Simulation summary

With r²SCAN+rVV10, we obtain for PbSn2S5 (Pnma) a net moment of 0.00 μB per atom.
Calculations on Li2Pd2H3 (P4/mmm) with r2SCAN yield a net moment of 0.00 μB per atom.
Calculations on N2 Te1 Y3 (No. 194) with r2SCAN yield a net moment of 0.00 μB per atom.
With r2SCAN, we obtain for B3 N1 Sc3 (No. 164) a net moment of 0.00 μB per atom.
Calculations on As1 Cs1 O3 Sr1 (No. 143) with r2SCAN yield a net moment of 0.00 μB per atom.
With r2SCAN, we obtain for Au4 K1 Rb3 Zn4 (No. 164) a net moment of 0.00 μB per atom.
With r2SCAN, we obtain for Al1 Cs5 O4 (No. 15) a net moment of 0.00 μB per atom.
With r²SCAN+rVV10, we obtain for TlAgBi2SnSe3S2 (R3m) a net moment of 0.00 μB per atom.